First-principles data

Task: estimate the BLYP result for ReO3-type scandium(III) fluoride (remark: doubtful).
Answer: direction-averaged hole mass mh (harmonic mean) 3.485 m_e

Q: What does revPBE give for rhombohedral ordered Sc0.5In0.5N (R-3m) (remark: doubtful)?
A: The direction-averaged hole mass mh (harmonic mean) is 0.434 m_e.

Task: estimate the DFT-PBEsol result for rhombohedral GaLuO3 (R3c) (remark: doubtful).
Answer: direction-averaged hole mass mh (harmonic mean) 4.717 m_e

Q: What does DFT-PBE give for GaAl2N3 (P3m1) (+0.5% biaxial strain in the (0001) plane)?
A: The direction-averaged hole mass mh (harmonic mean) is 0.720 m_e, the strain energy Es is 0.652 meV atom⁻¹ and the average in-plane stress (tensile positive) is 2.063 GPa.

Task: estimate the DFT-r2SCAN result for PbSrTi2O6 (P4/mmm).
Answer: direction-averaged hole mass mh (harmonic mean) 0.509 m_e

Q: What does DFT-PBEsol give for orthorhombic GeO8Si2Ti (Immm) (+1% biaxial strain in the (100) plane)?
A: The direction-averaged hole mass mh (harmonic mean) is 1.569 m_e, the strain energy Es is 2.245 meV atom⁻¹ and the average in-plane stress (tensile positive) is 4.078 GPa.

Task: estimate the DFT-PBE result for tetragonal Bi2O8PV (I-4).
Answer: direction-averaged hole mass mh (harmonic mean) 1.114 m_e

Q: What does AM05 give for cubic BiO6Pb2Sc (Fm-3m) (remark: doubtful)?
A: The direction-averaged hole mass mh (harmonic mean) is 1.544 m_e.

Task: estimate the r2SCAN+rVV10 result for monoclinic O7SiY2Zr (Cm) (remark: doubtful).
Answer: direction-averaged hole mass mh (harmonic mean) 5.554 m_e

Task: estimate the DFT-PBEsol result for orthorhombic ordered CsPbCl1.5I1.5 (Pmm2).
Answer: direction-averaged hole mass mh (harmonic mean) 0.255 m_e

Task: estimate the DFT-PBE result for pyrite-type tin(IV) oxide (Pa-3) (at 6 GPa) (remark: doubtful).
Answer: direction-averaged hole mass mh (harmonic mean) 2.176 m_e

Task: estimate the GFN1-xTB (tight binding) result for hexagonal ordered W0.75Mo0.25S2 (P-6m2) (-1.2% biaxial strain in the (0001) plane).
Answer: direction-averaged hole mass mh (harmonic mean) 0.761 m_e, strain energy Es 3.556 meV atom⁻¹ and average in-plane stress (tensile positive) -2.836 GPa

Task: estimate the DFT-PBEsol result for orthorhombic ScNbO4 (scandium orthoniobate) (Cmmm) (+2.4% shear strain between [100] and [001]).
Answer: direction-averaged hole mass mh (harmonic mean) 2.067 m_e, strain energy Es 2.716 meV atom⁻¹ and stress in shear 3.029 GPa

Q: What does DFT-PBE give for monoclinic ordered Mg0.25Zn0.75O (Pm) (+1.5% shear strain between [100] and [001])?
A: The direction-averaged hole mass mh (harmonic mean) is 0.634 m_e, the strain energy Es is 0.325 meV atom⁻¹ and the stress in shear is 0.580 GPa.

Task: estimate the rev-vdW-DF2 result for monoclinic GeO8Pb7 (Cm) (remark: doubtful).
Answer: direction-averaged hole mass mh (harmonic mean) 4.288 m_e

Task: estimate the DFT (LDA) result for rhombohedral lanthanum aluminium oxide (+3% biaxial strain in the (0001) plane, other dimensions held).
Answer: direction-averaged hole mass mh (harmonic mean) 1.049 m_e, strain energy Es 27.43 meV atom⁻¹ and average in-plane stress (tensile positive) 13.48 GPa

Q: What does mBJ give for K2AuCuO4 (Amm2) (remark: doubtful)?
A: The direction-averaged hole mass mh (harmonic mean) is 3.024 m_e.

Task: estimate the DFT-r2SCAN result for Zn5HgS6 (P3m1) (on the lattice of Cd5HgS6).
Answer: direction-averaged hole mass mh (harmonic mean) 0.485 m_e

Task: estimate the PBE+D3(BJ) result for MgO (magnesium monoxide).
Answer: direction-averaged hole mass mh (harmonic mean) 0.863 m_e

Task: estimate the DFT-PBE result for cubic PSN (remark: doubtful).
Answer: direction-averaged hole mass mh (harmonic mean) 1.742 m_e

Q: What does DFT-PBEsol give for Cd2AgBiO4 (Pmc21)?
A: The direction-averaged hole mass mh (harmonic mean) is 1.490 m_e.

Task: estimate the DFT-PBEsol result for monoclinic ordered Mg0.25Cd0.125Zn0.625O (Cm) (+1% biaxial strain in the (001) plane).
Answer: direction-averaged hole mass mh (harmonic mean) 0.660 m_e, strain energy Es 1.134 meV atom⁻¹ and average in-plane stress (tensile positive) 1.539 GPa

Task: estimate the DFT-r2SCAN result for Cd6ZnSeTe6 (Cm).
Answer: direction-averaged hole mass mh (harmonic mean) 0.211 m_e

Q: What does r2SCAN+rVV10 give for trigonal ordered In0.125Ga0.875Se (P3m1) (+3.6% shear strain between [1-100] and [0001])?
A: The direction-averaged hole mass mh (harmonic mean) is 0.306 m_e.

Q: What does PBE+D3(BJ) give for trigonal CuI (copper monoiodide) (P3m1) (+2% biaxial strain in the (0001) plane)?
A: The direction-averaged hole mass mh (harmonic mean) is 0.667 m_e, the strain energy Es is 4.763 meV atom⁻¹ and the average in-plane stress (tensile positive) is 1.456 GPa.
As measured, unstrained CuI (γ, F-43m) has a hole mass of 1.4 m_e.

Q: What does DFT-PBE give for rhombohedral Al2LuO6Sc (R3) (remark: doubtful)?
A: The direction-averaged hole mass mh (harmonic mean) is 3.247 m_e.

Q: What does DFT-PBE give for tetragonal ordered PbS0.2Te0.8 (I4/mmm) (+1.5% biaxial strain in the (001) plane, other dimensions held) (remark: doubtful)?
A: The direction-averaged hole mass mh (harmonic mean) is 0.152 m_e.

Task: estimate the DFT-r2SCAN result for orthorhombic ordered LuTa0.5Nb0.5O4 (Immm) (-1.2% uniaxial strain along [001]).
Answer: direction-averaged hole mass mh (harmonic mean) 2.331 m_e, strain energy Es 2.297 meV atom⁻¹ and uniaxial stress (tension positive) -4.069 GPa

Task: estimate the DFT-PBE result for monoclinic ordered Ta0.5Nb0.5N (C2) (-2.4% uniaxial strain along [100]).
Answer: direction-averaged hole mass mh (harmonic mean) 0.786 m_e, strain energy Es 12.77 meV atom⁻¹ and uniaxial stress (tension positive) -15.55 GPa

Q: What does PBE+D3(BJ) give for monoclinic ordered Mg0.875Zn0.125O (P2/m) (at 3 GPa)?
A: The direction-averaged hole mass mh (harmonic mean) is 2.401 m_e.

Task: estimate the DFT-PBE result for Sc2In3AlN6 (Cm) (-1.2% biaxial strain in the (001) plane).
Answer: direction-averaged hole mass mh (harmonic mean) 0.546 m_e, strain energy Es 3.610 meV atom⁻¹ and average in-plane stress (tensile positive) -4.036 GPa

Task: estimate the DFT-PBE result for triclinic ordered AlP0.25As0.25Sb0.5 (P1).
Answer: direction-averaged hole mass mh (harmonic mean) 0.220 m_e